Computed values

Calculations on Pd at the Al position in wurtzite AlN (charge 0, spin 3/2, about C3v symmetry, nucleus: Al with 4 N at 1.88 to 1.89 Å, 3.11 Å from the atom with the most spin, mean of 3 alike) with hybrid DFT (HSE06) (remark: the isotropic part lacks core polarization) yield a smallest-magnitude principal value of the ²⁷Al hyperfine tensor of -0.37 MHz, an intermediate-magnitude principal value of the ²⁷Al hyperfine tensor of -1.43 MHz and an aluminum-27 A-tensor principal value with the largest magnitude of -2.05 MHz.
With PBEsol on HSE06 geometries, we obtain for Mg on C's site next to S on C's site in C (space group Fd-3m) (charge -1, spin 1/2, about Cs symmetry, nucleus: Mg with 9 C at 1.80 to 2.34 Å and 1 S at 2.12 Å, part of the defect, 2.12 Å from the atom with the most spin) (remark: this charge is never the stable one; probably depends on the cell's size; the isotropic part lacks core polarization) an isotropic HFCC of magnesium-25 of 0.06 MHz and a ²⁵Mg axial hyperfine parameter b (A∥ = a + 2b) of -0.12 MHz.
Calculations on a Si vacancy with added 3 H near the interface of Si4O5N2 on Si(001) (1.0 Å into the Si from interface 1) with hybrid DFT (HSE06) (remark: one site in one model) yield a net spin magnetic moment in charge state -1 of 0.00 μB.
With LAK on r²SCAN geometries, we obtain for a Ga atom (with a share of the trapped electrons; neighbours O at 1.90, 1.94 and 1.99 Å; nearest metal Zn at 2.68 Å; 1.66 Å from the defect) at an O vacancy holding one H (charge -1; as H on metal; the missing O was bonded to 1 In, 1 Ga and 2 Zn; nearest metals Zn at 1.6 Å, Ga at 1.7 Å, Zn at 2.0 Å, In at 2.6 Å and Zn at 3.2 Å) in amorphous In-Ga-Zn oxide (In:Ga:Zn = 4:2:3) (remark: such values missed their lab check; a learned potential made the glass; it may ionize in a larger cell; metals trap two of the electrons, and in HSE06 such forms are almost never as stable as charge +1) a ⁷¹Ga C_Q of -17.1 MHz and an electric field gradient asymmetry parameter of 0.68.